At the mBEEF level, Sn2Pb3Se3Te2 (R-3m) (remark: doubtful: it includes the strain energy of another functional's geometry) shows a ΔE_f of -0.38 eV/atom.
At the r²SCAN+SOC level, Pd7Pb (Fm-3m) (at 2 GPa) shows a density of electronic states g(E) within roughly 0.2 eV on either side of the Fermi level of 1.126 states/eV per atom.
At the OFR2 level, Ca2HfZr3Ir4 (C222) shows a density of electronic states g(E) within roughly 0.2 eV on either side of the Fermi level of 0.717 states/eV per atom.
At the GGA-PBEsol level, Sc5Ge3 (P63/mcm) (+3% biaxial strain in the (0001) plane, other dimensions held) shows a calculated VBM–CBM gap of 0.00 eV.